Crystal; Symmetry; Method; Result
lithium tetramolybdate (Li2Mo4O13); P-1, triclinic; r²SCAN; "avg. Bader vol. (Li) 3.1 Å^3; avg. Bader vol. (Mo) 9.5 Å^3; avg. Bader vol. (O) 15.5 Å^3"
Ta2MnPd9; P4/mmm; r²SCAN; total DOS at the Fermi energy calculated with SOC 0.23 per eV per atom
CuScTiS4; Imma, orthorhombic; r²SCAN; "avg. Bader vol. (Cu) 13.8 Å^3; avg. Bader vol. (Sc) 9.8 Å^3; avg. Bader vol. (Ti) 9.0 Å^3; avg. Bader vol. (S) 24.9 Å^3"
MnVO3; Cmcm, orthorhombic; r2SCAN+U; "on-site magnetic moment m_Mn 4.01 μ_B; on-site magnetic moment m_V 0.83 μ_B"
C13H14FNO7S; P21, monoclinic; r2SCAN+rVV10 shifted to the HSE06 gap; "long-wavelength index of refraction 1.74; high-frequency dielectric constant ε_∞ 3.04; 589 nm refractive index 1.78; optical birefringence (λ → ∞) 0.324; birefringence Δn at 589 nm 0.366; Abbe number 24"
Ca2AgZn4Si3; P-4m2, tetragonal; r²SCAN; volume per atom 18.2 A^3/atom
Rh7Ga; Fm-3m, cubic; r²SCAN; "bare conduction-electron plasma energy E_p 7.57 eV; plasmonic quality factor −ε_1/ε_2 at 633 nm 1.2; opaque-surface solar absorptance α_sol 20 %; visible transmittance T_vis at a film thickness of 10 nm 15 %; absorptive part ε_2 of the interband dielectric function averaged from 800 to 2500 nm 60"
CrFe2Pt; I4/mmm, tetragonal; r²SCAN; "absolute local spin moment on Cr including SOC 3.10 μ_B; absolute local spin moment on Fe including SOC 2.97 μ_B; absolute local spin moment on Pt including SOC 0.17 μ_B; net spin magnetic moment including spin–orbit interaction 2.52 μB per formula unit"
AgMn(SeO4)2; C2/m, monoclinic; GW (G₀W₀@r2SCAN); theoretical energy band gap 2.10 eV
Hf6N; P-31c, trigonal; r²SCAN; "σ_abs/V for a small spherical nanoparticle in water at λ = 400–700 nm 13 μm²/μm³; σ_abs/V for a small spherical nanoparticle in water at λ = 700–1350 nm 4.6 μm²/μm³"
Ag7Zr6F31; R-3, rhombohedral; r2SCAN shifted to the HSE06 gap; "n_⊥c (λ = 589 nm) 1.68; RI at 589 nm (along c) 1.69"
LaYMg14; Amm2; r²SCAN; volume per atom 24.7 A^3/atom
D019 Ti3Ga; P63/mmc; r²SCAN; "elastic constant C11 194 GPa; elastic constant C12 104 GPa; elastic constant C13 71.2 GPa; elastic constant C33 248 GPa; elastic constant C44 66.1 GPa"
Zn2Cr2O7; C2/c, monoclinic; r2SCAN+U; on-site magnetic moment m_Cr 0.84 μ_B
Mg30MnFeO32; P4/mmm; r2SCAN+U; "spacing between the uppermost valence band and the next one of like spin 0.26 eV; ΔE to VB top of opposite spin 0.98 eV"
Li2AgLaBr6; R3, rhombohedral; r2SCAN+rVV10; formation enthalpy -1.64 eV per atom